Simulation summary

PET-OMat-S (machine-learned potential) gives Al$_\text{Si}$ in W$_{2}$LaSi$_{2}$C [P4/mmm, no. 123] (site fraction 1/8) an energy of substitution of 0.40 eV.